Calculated properties

With r²SCAN+rVV10, we obtain for the reaction Ti(OiPr)4 → Ti(OiPr)3* + OiPr* (dissociative adsorption) on bare TiN(100) (1.16 nm² cell) (remark: a structure isn't fully relaxed; crowded by its periodic images) a TS bond length of the Ti–O bond that is cleaved of 3.79 Å and a lower-bound estimate of the transition structure's imaginary frequency of 48 cm-1.